First-principles data

## Mg segregated to the coincidence interface between Cu(001) and TiN(001), interfacial solute density of one atom per 0.83 nm², 13:9 surface cells in coincidence at 33.7°, TiN side strained by 1.5% and 1.5%
DFT (r2SCAN) results
remark: this method missed its lab check; an idealized interface, with no sites tried inside the TiN
Δ(2γ_int) per solute atom in the Rice-Wang model, solute on the TiN fracture surface (negative = embrittling): 1.79 eV
solute-induced change in the work of separation per unit area, with the solute left on the TiN fracture surface: 0.35 J/m^2

## Ag substituting for Al at the Σ3 (111)[1-10] symmetric tilt grain boundary in CsCl-type NiAl, one solute atom per 0.57 nm²
DFT (r2SCAN) results
remark: not checked against measurements; the fracture surfaces are metastable
effect of solute on work of separation, per solute atom, Rice-Wang (positive = cohesion-enhancing, negative = embrittling), ground-state solute site on either fracture surface: -0.62 eV
solute-induced change in work of separation, with the solute at its most stable site on either fracture surface: -0.17 J/m^2
ΔE$_{seg}$,surf vs substitutional site in bulk NiAl, most stable site on either fracture surface, negative if bound: -1.01 eV

## Ru-for-Ti substitutional defect at the coincidence heterointerface between C54 TiSi$_2$(001) and Ta-terminated WC-type TaN(0001), one solute in every 1.38 nm², 7:19 surface cells coincident, 4.2° twist, TaN lattice strained by -1.2% and -1.8%, axes ordered from a (shortest) to c (longest)
RPBE results
remark: the same calculation in r2SCAN missed its lab check; an idealized interface, with no sites tried inside the TaN; the conductor would break within itself first
Δ(2γ_int) per solute atom in the Rice-Wang model, solute on the TiSi$_2$ fracture surface (negative = embrittling): -0.22 eV

## interstitial C at the coincident interface between θ-phase CuAl$_2$(001) with Al termination and WC-prototype TaN(0001) with N termination, interfacial solute density of one atom per 1.08 nm², 3:15 surface cells in coincidence at 15°, TaN side strained by 0.1% and -3.7%
DFT (r2SCAN) results
remark: this method missed its lab check; an idealized interface, with no sites tried inside the TaN; the fracture surfaces are metastable; the conductor would break within itself first
Δ(2γ_int) per solute atom in the Rice-Wang model, solute on the TaN fracture surface (negative = embrittling): 0.20 eV
solute-induced change in the work of separation per unit area, with the solute left on the TaN fracture surface: 0.03 J/m^2

## Mo substituting for Al at the coincidence interface of NiAl(110) with bcc Ta(110), one solute atom per 0.70 nm², matched at 2:3 surface cells, rotated by 0°, Ta strained by 0.1% and 0.1%
RPBE results
remark: the same calculation in r2SCAN missed its lab check; an idealized interface, with no sites tried inside the Ta; the conductor would break within itself first
Rice-Wang strengthening energy per solute atom (positive = strengthening, negative = embrittling), solute remaining on the Ta surface: 1.69 eV

## Ni at the Σ5 (210)[001] symmetric tilt grain boundary in bcc Mo, one solute atom per 0.89 nm²
DFT-PBEsol results
remark: only its sign in r2SCAN was checked against measurements
effect of solute on work of separation, per solute atom, Rice-Wang (positive = cohesion-enhancing, negative = embrittling), ground-state solute site on either fracture surface: -0.11 eV

## interfacial Ga in the Mo(110)/Si$_3$N$_4$(0001) coincidence interface (beta polymorph of Si$_3$N$_4$), interfacial solute density of one atom per 1.05 nm², 15:2 surface cells in coincidence at 19.5°, Si$_3$N$_4$ side strained by 3.6% and 1.5%
RPBE results
remark: the same calculation in r2SCAN missed its lab check; an idealized interface, with no sites tried inside the Si3N4; the fracture surfaces are metastable
Rice-Wang strengthening energy per solute atom (positive = strengthening, negative = embrittling), solute remaining on the Mo surface: -0.65 eV

## interfacial Mg in the Mo(110)/Ta-TaN(0001) coincidence interface (Ta-terminated TaN, WC structure type), interfacial solute density of one atom per 1.05 nm², 15:14 surface cells in coincidence at 0.4°, TaN side strained by 1.4% and -0.7%
DFT (r2SCAN) results
remark: this method missed its lab check; an idealized interface, with no sites tried inside the TaN; the host has moments that may be an artifact
Δ(2γ_int) per solute atom in the Rice-Wang model, solute on the TaN fracture surface (negative = embrittling): -1.53 eV
solute-induced change in the work of separation per unit area, with the solute left on the TaN fracture surface: -0.23 J/m^2

## interstitial N at the metastable form of the coincidence interface of NiAl(110) with N-terminated wurtzite AlN(000-1), interfacial solute density of one atom per 0.93 nm², 8:11 surface cells in coincidence at 12.4°, AlN side strained by 3.7% and -2.7%
RPBE results
remark: the same calculation in r2SCAN missed its lab check; an idealized interface, with no sites tried inside the AlN; the clean interface may be only metastable; may depend strongly on the coverage; the conductor would break within itself first; the fracture surfaces are metastable; includes a transfer of charge that parted faces wouldn't have
Δ(2γ_int) per solute atom in the Rice-Wang model, solute on the AlN fracture surface (negative = embrittling): -0.67 eV

## silicon at the coincidence-lattice interface between the (111) face of Rh and the (0001) face of Ti, 1 solute per 1.00 nm², 16:13 surface unit cell match, twist angle 13.9°, Ti strain 1.6% and 1.6%
RPBE results
remark: the same calculation in r2SCAN missed its lab check; an idealized interface, with no sites tried inside the Ti; a lower structure may exist; the conductor would break within itself first
Rice-Wang strengthening energy per solute atom (positive = strengthening, negative = embrittling), solute remaining on the Rh surface: -0.55 eV

## Ru at the coincidence interface of Rh(111) with TiN(001), one solute atom per 1.00 nm², matched at 16:11 surface cells, rotated by 4.3°, TiN strained by 2.4% and -0.8%
DFT-PBEsol results
remark: the same calculation in r2SCAN missed its lab check; an idealized interface, with no sites tried inside the TiN
Rice-Wang strengthening energy per solute atom (positive = strengthening, negative = embrittling), solute remaining on the Rh surface: -0.08 eV

## S substituting for Al at the coincidence interface of IrAl(110) with O-terminated α-quartz SiO2(0001), one solute atom per 1.27 nm², matched at 10:6 surface cells, rotated by 0°, SiO2 strained by 1.4% and -0.6%
DFT-PBEsol results
remark: the same calculation in r2SCAN missed its lab check; an idealized interface, with no sites tried inside the SiO2; the partner has distorted; the conductor would break within itself first; the fracture surfaces are metastable; the bare oxygen-rich face may have a lower form
Δ(2γ_int) per solute atom in the Rice-Wang model, solute on the IrAl fracture surface (negative = embrittling): -3.15 eV

## Nb at the Σ5 (210)[001] symmetric tilt grain boundary in fcc Ir, one solute atom per 0.83 nm²
DFT-PBEsol results
remark: only its sign in r2SCAN was checked against measurements; the fracture surfaces are metastable
effect of solute on work of separation, per solute atom, Rice-Wang (positive = cohesion-enhancing, negative = embrittling), ground-state solute site on either fracture surface: -0.02 eV

## Ni at the coincidence interface of Rh(111) with Si-terminated 3C-SiC(111), one solute atom per 0.75 nm², matched at 4:3 surface cells, rotated by 30°, SiC strained by 0.7% and 0.7%
RPBE results
remark: the same calculation in r2SCAN missed its lab check; an idealized interface, with no sites tried inside the SiC; the conductor would break within itself first; includes a transfer of charge that parted faces wouldn't have
Δ(2γ_int) per solute atom in the Rice-Wang model, solute on the SiC fracture surface (negative = embrittling): -0.06 eV

## Mg at the Σ13 (31$\bar{4}$0)[0001] symmetric tilt grain boundary in hcp Ru, 0.83 nm² per solute atom
DFT-PBEsol results
remark: only its sign in r2SCAN was checked against measurements
effect of solute on work of separation, per solute atom, Rice-Wang (positive = cohesion-enhancing, negative = embrittling), without solute rearrangement to other surface sites: -0.89 eV

## C at a Σ = 13 (431)[$\bar{1}$11] symmetric tilt GB in body-centred cubic W, 1.02 nm² per solute atom
DFT-PBEsol results
remark: only its sign in r2SCAN was checked against measurements
effect of solute on work of separation, per solute atom, Rice-Wang (positive = cohesion-enhancing, negative = embrittling), without solute rearrangement to other surface sites: 0.33 eV

## P_Al substitutional defect at the coincidence-site interface of RuAl(110) and Ta-terminated WC-structured TaN(0001), interfacial solute density of one atom per 1.51 nm², 6:10 surface cells in coincidence at 24.7°, TaN side strained by 1.6% and -0.5%
DFT-PBEsol results
remark: the same calculation in r2SCAN missed its lab check; an idealized interface, with no sites tried inside the TaN; the conductor would break within itself first
Δ(2γ_int) per solute atom in the Rice-Wang model, solute on the TaN fracture surface (negative = embrittling): 1.90 eV

## Ni at the Σ5 (310)[001] symmetric tilt grain boundary in fcc Al, one solute atom per 1.01 nm²
RPBE results
remark: only its sign in r2SCAN was checked against measurements; may depend on the cell's size
effect of solute on work of separation, per solute atom, Rice-Wang (positive = cohesion-enhancing, negative = embrittling), without solute rearrangement to other surface sites: 0.64 eV

## interfacial Al in the Rh(111)/Si$_3$N$_4$(0001) coincidence interface (beta polymorph of Si$_3$N$_4$), interfacial solute density of one atom per 1.56 nm², 25:3 surface cells in coincidence at 30°, Si$_3$N$_4$ side strained by 2% and 2%
DFT-PBEsol results
remark: the same calculation in r2SCAN missed its lab check; an idealized interface, with no sites tried inside the Si3N4; the fracture surfaces are metastable; includes a transfer of charge that parted faces wouldn't have
Δ(2γ_int) per solute atom in the Rice-Wang model, solute on the Si$_3$N$_4$ fracture surface (negative = embrittling): 0.56 eV

## substitutional W (for Ni) at the NiAl(110)‖BLG coincidence interface, a single solute atom per 1.04 nm², 9:20 in-plane cell ratio, misoriented by 30°, graphene strained 0.8%/-1.2%
RPBE+D4 results
remark: the same calculation in r2SCAN missed its lab check; an idealized interface, with no sites tried inside the graphene
Δ(2γ_int) per solute atom in the Rice-Wang model, solute on the NiAl fracture surface (negative = embrittling): 0.17 eV

## aluminum at the [1$\bar{1}$0] tilt Σ11 (113) symmetric coincidence-site-lattice grain boundary in FCC Au, 0.71 nm² per solute atom
RPBE results
remark: only its sign in r2SCAN was checked against measurements; a lower, rearranged form isn't counted
effect of solute on work of separation, per solute atom, Rice-Wang (positive = cohesion-enhancing, negative = embrittling), ground-state solute site on either fracture surface: -0.11 eV

## Ru at the Σ9 (114)[1-10] symmetric tilt grain boundary in fcc Rh, one solute atom per 1.23 nm²
RPBE results
remark: only its sign in r2SCAN was checked against measurements; the fracture surfaces are metastable
effect of solute on work of separation, per solute atom, Rice-Wang (positive = cohesion-enhancing, negative = embrittling), ground-state solute site on either fracture surface: -0.06 eV

## titanium substituted for nickel at the coincidence-site-lattice (CSL) interface of NiAl(110) and Ru(0001), 1 solute per 0.93 nm², 8:15 surface unit cell match, twist angle 30°, Ru strain -0.2% and -2.2%
RPBE results
remark: the same calculation in r2SCAN missed its lab check; an idealized interface, with no sites tried inside the Ru; the conductor would break within itself first
Δ(2γ_int) per solute atom in the Rice-Wang model, solute on the NiAl fracture surface (negative = embrittling): 0.96 eV

## interstitial oxygen at the (211) twin boundary in C11b WSi$_2$, 0.85 nm² per solute atom
RPBE results
remark: not checked against measurements
effect of solute on work of separation, per solute atom, Rice-Wang (positive = cohesion-enhancing, negative = embrittling), without solute rearrangement to other surface sites: -2.54 eV

## Al on the Si site at the tetragonal MoSi$_2$(110)/Ti(0001) coincidence interface, 1 solute per 0.71 nm², 4:9 surface unit cell match, twist angle 0.1°, Ti strain 2.8% and 2.5%
RPBE results
remark: the same calculation in r2SCAN missed its lab check; an idealized interface, with no sites tried inside the Ti; a lower structure may exist; the conductor would break within itself first
Δ(2γ_int) per solute atom in the Rice-Wang model, solute on the MoSi$_2$ fracture surface (negative = embrittling): -0.47 eV

## copper segregated at the Mo(110)∥N-terminated wz-AlN(000$\bar{1}$) coincidence interface, interfacial solute density of one atom per 0.84 nm², 6:5 surface cells in coincidence at 19.5°, AlN side strained by 1.4% and -0.6%
DFT-PBEsol results
remark: the same calculation in r2SCAN missed its lab check; an idealized interface, with no sites tried inside the AlN; includes a transfer of charge that parted faces wouldn't have
Δ(2γ_int) per solute atom in the Rice-Wang model, solute on the AlN fracture surface (negative = embrittling): -0.79 eV

## atom of aluminum in place of silicon at the coincidence boundary between Si-terminated (111) CoSi$_2$ and N-terminated (0001) TaN of the WC structure type, interfacial solute density of one atom per 0.86 nm², 7:12 surface cells in coincidence at 10.9°, TaN side strained by -2.2% and -2.2%
DFT (r2SCAN) results
remark: this method missed its lab check; an idealized interface, with no sites tried inside the TaN; a lower structure may exist; the clean interface may be only metastable; the conductor would break within itself first; the fracture surfaces are metastable
Δ(2γ_int) per solute atom in the Rice-Wang model, solute on the CoSi$_2$ fracture surface (negative = embrittling): 0.83 eV
solute-induced change in the work of separation per unit area, with the solute left on the CoSi$_2$ fracture surface: 0.16 J/m^2

## Ni at the coincidence interface of Mo(110) with Si-terminated 3C-SiC(111), one solute atom per 0.84 nm², matched at 6:5 surface cells, rotated by 19.5°, SiC strained by 2.3% and 0.2%
DFT (r2SCAN) results
remark: this method missed its lab check; an idealized interface, with no sites tried inside the SiC; includes a transfer of charge that parted faces wouldn't have
Δ(2γ_int) per solute atom in the Rice-Wang model, solute on the SiC fracture surface (negative = embrittling): 0.11 eV
solute-induced change in the work of separation per unit area, with the solute left on the SiC fracture surface: 0.02 J/m^2

## ruthenium at the coincidence-lattice interface of molybdenum (110) with the nitrogen-terminated (111) face of TiN, interfacial solute density of one atom per 0.98 nm², 14:13 surface cells in coincidence at 0.8°, TiN side strained by 0.2% and -2.7%
DFT (r2SCAN) results
remark: this method missed its lab check; an idealized interface, with no sites tried inside the TiN; the fracture surfaces are metastable
Rice-Wang strengthening energy per solute atom (positive = strengthening, negative = embrittling), solute remaining on the Mo surface: -0.41 eV
work of separation with solute minus that without, per area (solute on the Mo side of the fracture): -0.07 J/m^2

## Co at the coincidence interface of Rh(111) with bcc Ta(110), one solute atom per 0.75 nm², matched at 6:5 surface cells, rotated by 19.5°, Ta strained by -0.4% and -2.4%
DFT (r2SCAN) results
remark: this method missed its lab check; an idealized interface, with no sites tried inside the Ta; the host has moments that may be an artifact; the conductor would break within itself first
Rice-Wang strengthening energy per solute atom (positive = strengthening, negative = embrittling), solute remaining on the Rh surface: -0.21 eV
work of separation with solute minus that without, per area (solute on the Rh side of the fracture): -0.04 J/m^2

## Mn in place of Si at the MoSi$_2$(110) (tetragonal) / TiN(111) (N-terminated) coincidence interface, interfacial solute density of one atom per 0.71 nm², 4:9 surface cells in coincidence at 0.1°, TiN side strained by 0.9% and 0.6%
RPBE results
remark: the same calculation in r2SCAN missed its lab check; an idealized interface, with no sites tried inside the TiN; the host has moments that may be an artifact; the fracture surfaces are metastable
Δ(2γ_int) per solute atom in the Rice-Wang model, solute on the TiN fracture surface (negative = embrittling): -0.38 eV

## In segregant at the O-terminated Mo(110)/SiO$_2$(0001) coincidence interface (SiO$_2$ as α-quartz), interfacial solute density of one atom per 1.19 nm², 17:6 surface cells in coincidence at 4.7°, SiO$_2$ side strained by -0.9% and -4.3%
DFT-PBEsol results
remark: the same calculation in r2SCAN missed its lab check; an idealized interface, with no sites tried inside the SiO2; the partner has distorted; the conductor would break within itself first; the fracture surfaces are metastable; the bare oxygen-rich face may have a lower form
Rice-Wang strengthening energy per solute atom (positive = strengthening, negative = embrittling), solute remaining on the Mo surface: -2.74 eV